Simulation summary

cubic MgTi3N4 in Pm-3m, #221 was studied in DFT-r2SCAN, where its E_form equals -1.76 eV/atom.

orthorhombic YInS3 in Pnma, #62 was studied in DFT-r2SCAN, where its E_form equals -1.50 eV/atom.